- rubidium permanganate (RbMnO4) (space group Pnma): r2SCAN isochoric specific heat at 298 K 0.543 J/(g K)
- Ca5SeS4 (space group C2/m): r2SCAN isochoric specific heat at 298 K 0.568 J/(g K)
- CsLiBr2 (space group P4/nmm): r2SCAN+rVV10 isochoric specific heat at 298 K 0.319 J/(g K)
- TlV3O8 (space group P21/m): r2SCAN isochoric specific heat at 298 K 0.452 J/(g K)
- Cs2UO4 (space group I4/mmm): r2SCAN isochoric specific heat at 298 K 0.267 J/(g K)
- Co(C10H8N2)(C2O4) (space group C2): r2SCAN+rVV10 isochoric specific heat at 298 K 0.891 J/(g K)
- ZnMnTe2 (space group R3m): r2SCAN+rVV10 isochoric specific heat at 298 K 0.256 J/(g K)
- PdPt2F9 (space group C2): r2SCAN isochoric specific heat at 298 K 0.376 J/(g K)
- lithium dihydrogen phosphate (LiH2PO4) (space group Pna21): r2SCAN isochoric specific heat at 298 K 1.01 J/(g K)
- C10H16O4S2 (space group P-1): r2SCAN+rVV10 isochoric specific heat at 298 K 1.07 J/(g K)
- GdCuO2 (space group R-3m): r2SCAN isochoric specific heat at 298 K 0.326 J/(g K)
- cesium hexafluorostannate (Cs2SnF6) (space group P-3m1): r2SCAN isochoric specific heat at 298 K 0.396 J/(g K)
- molybdenum difluoride dioxide (MoO2F2) (space group Cmcm): r2SCAN+rVV10 isochoric specific heat at 298 K 0.559 J/(g K)
- BaLa2Se4 (space group Pnma): r2SCAN+rVV10 isochoric specific heat at 298 K 0.232 J/(g K)
- BiAlO3 (space group Pmc21): r2SCAN isochoric specific heat at 298 K 0.330 J/(g K)
- ZrTi2O6 (space group Cm): r2SCAN isochoric specific heat at 298 K 0.587 J/(g K)
- SrCa2SnSe4 (space group P2/m): r2SCAN+rVV10 isochoric specific heat at 298 K 0.320 J/(g K)
- GaAl(PO4)2 (space group C2): r2SCAN isochoric specific heat at 298 K 0.647 J/(g K)
- paralstonite barium calcium carbonate: r2SCAN isochoric specific heat at 298 K 0.546 J/(g K)
- NiCoF4 (space group Cmmm): r2SCAN+U isochoric specific heat at 298 K 0.652 J/(g K)
- strontium chromate (SrCrO4) (space group P21/c): r2SCAN isochoric specific heat at 298 K 0.543 J/(g K)
- ZnBeSe2 (space group P-4m2): r2SCAN isochoric specific heat at 298 K 0.378 J/(g K)
- AgScSe2 (space group P212121): r2SCAN isochoric specific heat at 298 K 0.308 J/(g K)
- shortite Na2Ca2(CO3)3: r2SCAN isochoric specific heat at 298 K 0.857 J/(g K)
- magnesium chromate (MgCrO4) (space group C2/m): r2SCAN isochoric specific heat at 298 K 0.756 J/(g K)
- KNaEuTaO5 (space group P4/nmm): r2SCAN isochoric specific heat at 298 K 0.383 J/(g K)
- Sr2ScAlO5 (space group Ima2): r2SCAN isochoric specific heat at 298 K 0.536 J/(g K)
- BaY2ZnO5 (space group Pnma): r2SCAN isochoric specific heat at 298 K 0.409 J/(g K)
- BaPd(PO4)2 (space group R-3): r2SCAN isochoric specific heat at 298 K 0.459 J/(g K)
- Ruddlesden–Popper Ba3Sn2O7: r2SCAN isochoric specific heat at 298 K 0.330 J/(g K)
- HoScS3 (space group Pnma): r2SCAN isochoric specific heat at 298 K 0.371 J/(g K)
- Gd3MgAlS7 (space group P63): r2SCAN isochoric specific heat at 298 K 0.360 J/(g K)